Simulation summary

Formula  Space group  Case  Theory  IP [eV]
Ge<sub>2</sub>SeTe  No. 26  2D sheet, thickness 1 layer  DFT-LDA  4.61
RbBeCl3  Cmc21  (010) surface, 13.7 Å film  HSE06 hybrid DFT  7.67
IrF<sub>4</sub> (iridium tetrafluoride)  No. 43  (100) face, 14.0 Å thick film  HSE06 hybrid DFT  7.61
Hg<sub>2</sub>SeTe<sub>3</sub>Zn<sub>2</sub>  No. 156  (11-20) face, 4.4 Å thick film  HSEsol  6.02